First-principles data

Al2 Be1 S4 in I-4
functional: r2SCAN
ΔEf: -1.24 eV/atom

Ag4 Ga1 in P21/m
functional: r2SCAN
ΔEf: 0.00 eV/atom

Tb3InC in Pm-3m
functional: r2SCAN
ΔEf: -0.66 eV/atom

Hf1 S6 Zr1 in Pm
functional: r2SCAN+rVV10
ΔEf: -1.42 eV/atom

Ga2 In1 Te3 in C2/m
functional: r2SCAN
ΔEf: -0.44 eV/atom

Zn5OS4 in I-4m2
functional: r2SCAN
ΔEf: -1.06 eV/atom

LaIrP in I41md
functional: r2SCAN
ΔEf: -1.33 eV/atom

N1 Nb1 in Fm-3m
functional: r2SCAN
ΔEf: -1.11 eV/atom
lab value: N1 Nb1 (ε, hexagonal, P63/mmc): formation enthalpy -236.6 kJ/mol

Nb1 Ni2 Sc1 Sn2 in I-42d
functional: r2SCAN+rVV10
ΔEf: -0.61 eV/atom

HgSnS3 in P21/m
functional: r2SCAN
ΔEf: -0.35 eV/atom

N2 O1 Ti2 in P1
functional: r2SCAN
ΔEf: -2.13 eV/atom

Ge2 Ta1 in P6222
functional: r2SCAN+rVV10
ΔEf: -0.24 eV/atom

Sc3 Se4 in R3m
functional: vdW-DF-cx
ΔEf: -1.70 eV/atom

N2 Sr2 Zn1 in I4/mmm
functional: r2SCAN
ΔEf: -0.72 eV/atom

N2 Sr1 Ti1 in P4/nmm
functional: HSE06
ΔEf: -1.46 eV/atom

Bi1 Cl1 O2 Sr1 in Cmcm
functional: rev-vdW-DF2
ΔEf: -2.18 eV/atom

As2 Sc3 Te1 in C2/m
functional: r2SCAN
ΔEf: -1.54 eV/atom

Li1 Te4 Y3 in R-3m
functional: r2SCAN+rVV10
ΔEf: -1.54 eV/atom

Er2 Ge1 Si2 in Immm
functional: r2SCAN
ΔEf: -0.73 eV/atom

Hf1 Sc3 Si8 in Pmm2
functional: r2SCAN
ΔEf: -0.53 eV/atom

Ni2 Sc7 Te2 in Imm2
functional: r2SCAN
ΔEf: -0.69 eV/atom

Cu1 Hf1 Sn1 in P63mc
functional: r2SCAN
ΔEf: -0.29 eV/atom

GdPdBi in F-43m
functional: r2SCAN
ΔEf: -1.02 eV/atom

Mg1 Sb2 Te4 in R-3m
functional: HSE06
ΔEf: -0.36 eV/atom

calcite-type InBO3 in R-3c
functional: r2SCAN+rVV10
ΔEf: -2.34 eV/atom

Cu2 S3 Se1 Sn1 Zn1 in Cm
functional: r2SCAN
ΔEf: -0.55 eV/atom

Al2 As1 P1 in P-4m2
functional: HSE06
ΔEf: -0.67 eV/atom

Ca2 O4 Ti1 in P4122
functional: r2SCANh
ΔEf: -3.35 eV/atom

Ba2 La3 Nb1 O15 Ti3 in P3c1
functional: HSE06
ΔEf: -3.33 eV/atom

Ba1 Ca3 O12 Ti4 in P4/mmm
functional: r2SCANh
ΔEf: -3.41 eV/atom

Hf2 O6 Ti1 in P42/mnm
functional: r2SCAN
ΔEf: -3.59 eV/atom

C4H7AsO2S2 in P212121
functional: r2SCAN+rVV10
ΔEf: -0.32 eV/atom